Simulation summary

compound & space group & method & result \\
\hline
Rb2PbHg2Se4 & C2/m & r2SCAN+rVV10 shifted to the HSE06 gap & calculated optical absorption onset relative to E$_{g}$ 0.59 eV; direct absorption onset at α = 10 μm⁻¹ 2.47 eV; direct absorption coefficient at 589 nm 1.5 per μm; theoretical maximum power conversion efficiency of a 0.5 μm thick solar cell from direct absorption 13.8 % \\
C$_{28}$H$_{24}$HgN$_{2}$O$_{2}$S$_{2}$ & P$\bar{1}$ & r2SCAN+rVV10 & distance to the convex hull 176 meV per atom; energy of cohesion 5.06 eV atom⁻¹; ρ 1.88 g/cm^3; ΔH$_{f}$ (incl. SOC) -0.077 eV atom⁻¹ \\
CuGeSe$_{3}$ & C2/m & r2SCAN+rVV10 & unscreened Drude plasma frequency ħω_p 2.29 eV; minimum unscreened plasma energy over polarizations 0.97 eV; energy of the lowest-lying plasmon 18.40 eV; solar absorptivity of the opaque material 66 %; visible light transmittance of a 10 nm film 49 %; hyperbolic window width 0.15 eV \\
SrScAs & I4/mmm & r2SCAN+rVV10 & average interband dielectric loss factor ε″ over the 800–2500 nm band 9.8 \\
HPRb$_{2}$Zn & P2$_{1}$/m & r2SCAN+rVV10 & 4p orbital population per Rb atom (occupied states) 6.0; barycentre of the filled part of the Rb 4p band referenced to the valence band edge E$_{v}$ -11.58 eV; 3d orbital population per Zn atom (occupied states) 10; barycentre of the filled part of the Zn 3d band referenced to the valence band edge E$_{v}$ -6.51 eV; 3p orbital population per P atom (occupied states) 4.8; barycentre of the filled part of the P 3p band referenced to the valence band edge E$_{v}$ -0.87 eV \\
InRb$_{5}$S$_{4}$ & P2$_{1}$/m & r2SCAN+rVV10 & distance to the convex hull 18 meV per atom; energy of cohesion 3.15 eV atom⁻¹; ρ 3.34 g/cm^3 \\
C8H9CuF8N4Sb & P4/nmm & r2SCAN+rVV10 & spacing between the uppermost valence band and the next one of like spin 0.07 eV \\
BaClNO$_{3}$ & Pnma & r2SCAN with spin–orbit coupling & spin splitting of the valence band 0.00 meV; linear-in-k valence-band spin-splitting parameter 0.00 eV Å; spin-orbit-induced spin splitting in the conduction band 0.00 meV; coefficient α of the linear-in-k spin splitting in the conduction band 0.00 eV Å \\
AgLa$_{2}$Sn & Fm$\bar{3}$m & r2SCAN & average Bader charge of La 1.27 e; average Bader charge of Ag -0.95 e; average Bader charge of Sn -1.59 e \\
As$_{2}$Zn & P4$_{3}$2$_{1}$2 & r2SCAN with spin–orbit coupling & spin splitting of the valence band 17 meV; spin-orbit-induced spin splitting in the conduction band 1 meV \\
Ba$_{2}$Ge$_{4}$InMg$_{3}$ & P$\bar{4}$m2 & r2SCAN & optical reflectivity R at 450 nm 56 %; optical reflectivity R at 550 nm 46 %; optical reflectivity R at 633 nm 44 %; optical reflectivity R at 650 nm 43 % \\
AgSr$_{2}$Zn$_{5}$ & Cmcm & r2SCAN & hyperbolic window width 0.00 eV; average interband dielectric loss factor ε″ over the 800–2500 nm band 54 \\
Al$_{2}$PrSi$_{2}$ & P$\bar{3}$m1 & r2SCAN & plasma energy ħω_p 4.48 eV; RMS Fermi velocity 7.01 ×10⁵ m/s; product of electrical resistivity ρ and carrier mean free path λ 18.3 ×10⁻¹⁶ Ω m²; smallest principal plasma frequency 1.91 eV; highest plasma frequency ω$_{p}$ in any direction 5.32 eV; product of resistivity and electron mean free path along the most favourable axis 13.2 ×10⁻¹⁶ Ω m² \\
Y2PtGa & P4/mmm & r2SCAN & average volume per atom 22 Å3/atom \\
Ag$_{2}$In$_{3}$Mg$_{3}$Ru & P$\bar{6}$2m & r2SCAN & 4d orbital population per Ru atom (occupied states) 7.7; occupied Ru 4d band center relative to the Fermi level -1.77 eV; 4d orbital population per Ag atom (occupied states) 9.8; occupied Ag 4d band center relative to the Fermi level -5.46 eV; 5s orbital population per In atom (occupied states) 1.3; occupied In 5s band center relative to the Fermi level -5.91 eV \\
Ta5Mn6Al & Immm & r2SCAN & N(E$_{F}$) with SOC 0.62 per eV per atom; cohesive energy E$_{c}$ including the spin-orbit interaction 5.17 eV atom⁻¹ \\